crystal & symmetry & system & method & volume per atom [A^3/atom] \\
\hline
Si2GeN4 & No. 11 & -1% uniaxial strain along [100] & GFN1-xTB (tight binding) & 11.8 \\